Simulation summary

C2/m NbTe2(20-1) grown on Cmmm Ta5B6(010)
functional: r2SCAN+rVV10
minimum interfacial distance: 2.21 Å

R-3c AlF3(01-12)/P6_3/mmc InSe(0001) junction
functional: r2SCAN+rVV10 with HSE06 band edges
valence-band offset (AlF3 minus InSe): -7.74 eV
conduction-band offset (AlF3 minus InSe): 1.89 eV

P4_2/nmc HfO2(001) grown on Pnnm FeAs2(010)
functional: r2SCAN+rVV10
separation work: 0.832 J m-2
minimum interfacial distance: 1.85 Å
interface dipole barrier: -0.565 eV

P-6m2 MoP(10-11) on Fm-3m HfO2(111)
functional: r2SCAN+rVV10 with HSE06 band edges
remark: this method failed a lab check: a barrier's change between two metals on one substrate
ΦBn: 1.74 eV
ΦBp: 3.70 eV